Q: What does DFT (PBEsol) give for O8ScTa2Y [P2, No. 3] ((001) in-plane biaxial strain of +0.5%)?
A: The calculated smallest direct gap is 4.163 eV.

Q: What does DFT (PBEsol) give for ordered In0.4Al0.6As [C2, No. 5]?
A: The volume is 24.8 Å³ per atom.